{"compound": "NbCoNiAl", "space_group": "F4̄3m", "method": "optB88-vdW", "near-Fermi-level density of states (DOS, window half-width ≈ 0.2 eV) [states/eV per atom]": 0.986, "avg. Fermi velocity vF [10⁵ m/s]": 2.166, "DOS spin polarization near EF [%]": -25.87, "maximum spin magnetic moment on a single atom [Bohr magnetons]": 0.557}
{"compound": "IrSnTe₄", "space_group": "C2/m", "method": "GGA-PBEsol", "near-Fermi-level density of states (DOS, window half-width ≈ 0.2 eV) [states/eV per atom]": 0.405, "Hill shear modulus [GPa]": 23.51, "E_VRH [GPa]": 61.19, "Voigt-Reuss-Hill Poisson ratio ν_VRH": 0.301, "polycrystalline longitudinal elastic wave velocity vl [km/s]": 3.143, "isotropic aggregate VS [km/s]": 1.675}
{"compound": "tetragonal YC2", "space_group": "I4/mmm", "system": "-1% biaxial strain in the (001) plane", "method": "WC+SOC", "near-Fermi-level density of states (DOS, window half-width ≈ 0.2 eV) [states/eV per atom]": 0.260, "avg. Fermi velocity vF [10⁵ m/s]": 9.188}
{"compound": "ScRhNiHg", "space_group": "F4̄3m", "method": "vdW-DF-cx", "near-Fermi-level density of states (DOS, window half-width ≈ 0.2 eV) [states/eV per atom]": 0.620, "avg. Fermi velocity vF [10⁵ m/s]": 3.389}
{"compound": "In₂Al₂As₃Bi", "space_group": "Pmm2", "method": "GGA-PBEsol", "near-Fermi-level density of states (DOS, window half-width ≈ 0.2 eV) [states/eV per atom]": 0.038, "Hill shear modulus [GPa]": 26.60, "E_VRH [GPa]": 68.86, "Voigt-Reuss-Hill Poisson ratio ν_VRH": 0.294, "polycrystalline longitudinal elastic wave velocity vl [km/s]": 4.103, "isotropic aggregate VS [km/s]": 2.215}
{"compound": "InGaSn2", "space_group": "P4/mmm", "method": "HISS", "near-Fermi-level density of states (DOS, window half-width ≈ 0.2 eV) [states/eV per atom]": 0.395, "avg. Fermi velocity vF [10⁵ m/s]": 13.29}
{"compound": "TiRu2RhAl2", "space_group": "Cmmm", "system": "+1.2% uniaxial strain along [010]", "method": "GGA-PBEsol", "near-Fermi-level density of states (DOS, window half-width ≈ 0.2 eV) [states/eV per atom]": 0.413, "energy difference ΔE with respect to the unstrained lattice [meV atom⁻¹]": 1.721, "longitudinal stress in uniaxial tension (+) or compression (−) [GPa]": 3.407}
{"compound": "ScZnGaAl", "space_group": "Pmmm", "method": "GGA-PBEsol", "near-Fermi-level density of states (DOS, window half-width ≈ 0.2 eV) [states/eV per atom]": 0.302, "avg. Fermi velocity vF [10⁵ m/s]": 7.552, "Hill shear modulus [GPa]": 68.95, "E_VRH [GPa]": 165.2, "Voigt-Reuss-Hill Poisson ratio ν_VRH": 0.198, "polycrystalline longitudinal elastic wave velocity vl [km/s]": 5.885}